Computed values

Ba2CaOsO6 (#225), substitutional cesium impurity at the barium site (CsBa), site fraction 1/8 by PBEsol (remark: not the ground state) => lattice constant a 8.337 Å, mean distance between the dopant and its 12 nearest neighbours 3.049 Å, lattice volume change on a per-atom basis 0.544 %
Rb3As5O9 (#157), substitutional tin impurity at the arsenic site (SnAs) (site 1 of 2), site fraction 1/10 by r2SCAN => mean distance between the dopant and its 3 nearest neighbours 2.079 Å, lattice volume change on a per-atom basis 4.328 %
NiTeSe (P3m1), (11-20) surface, 7.5 Å film by PET-OMat-S (machine-learned potential) => specific surface energy 0.6 J/m^2
Sc3Pb (#139) by PBEsol => DOS near E_F (about ±0.2 eV) 1.407 states/eV per atom, mean Fermi velocity ⟨v_F⟩ 1.772 10⁵ m/s
Si2AsP (#8), 2D form, number of layers: 2 by PET-OMat-S+D3(BJ) (machine-learned potential) => cleaving energy 0.3 J/m^2
Tl3InGa2C3 (#189), (10-10) facet, 5.3 Å slab by PBEsol => ionization potential 3.7 eV
Si2GeSn (#115), substitutional arsenic impurity at the germanium site (AsGe), +2.4% biaxial strain in the (001) plane, 1/8 doping by LDA => calculated occupied-unoccupied gap 0.000 eV
beta-Ge3N4 (#176), neutral nitrogen interstitial (N_{i}), cell size N_atoms = 42 by PBEsol => max. displacement of host atoms 0.477 Å
CdZn5O6 (#156), substitutional copper impurity at the zinc site (CuZn) (site 1 of 5), site fraction 1/15 by PBE+U => total spin moment per cell 1 μ_B, largest on-site spin moment 0.746 μ_B
In3GaTe2Se2 (#156), substitutional bismuth impurity at the tellurium site (BiTe) (site 1 of 2), site fraction 1/8 by r2SCAN+rVV10 (remark: doubtful: the moment doesn't fit the electron count, so bands are partly filled on this k-mesh) => total spin moment per cell 0.556 μ_B, largest on-site spin moment 0.235 μ_B
ScAlPAs (#31), (100) facet, 6.1 Å slab by HSEsol => calculated band gap 1.5 eV
Ce2O2Te (#139), (101) facet, 3.9 Å slab by PBE => net magnetic moment μ 0.4 Bohr magnetons per atom